PBEsol on HSE06 geometries run on monoclinic HfO2 (No. 14), magnesium substitutional on hafnium complexed with lithium in an interstitial position, charge 0, spin 1/2, about C1 symmetry, nucleus: Mg with 6 O at 2.01 to 2.27 Å and 1 Li at 2.35 Å, part of the defect, 2.26 Å from the atom with the most spin (remark: this charge is never the stable one) finished: quadrupole coupling eQVzz/h of ²⁵Mg = 5.91 MHz, net spin on the atom (in its Voronoi cell) = -0.003 electrons
PBEsol on HSE06 geometries run on MgO (No. 225), aluminum substitutional on magnesium complexed with a magnesium monovacancy, charge 0, spin 1/2, about Cs symmetry, nucleus: Mg with 6 O at 2.04 to 2.14 Å, 2.14 Å from the atom with the most spin, mean of 2 alike (remark: HSE06, which gave the structure, may spread the hole too far; its structure isn't quite that of the measured centre) finished: quadrupole coupling eQVzz/h of ²⁵Mg = -2.19 MHz, net spin on the atom (in its Voronoi cell) = -0.003 electrons